At the hybrid DFT (HSE06) level, In2BiSbS4 in P2/m shows a calculated energy band gap of 0.00 eV.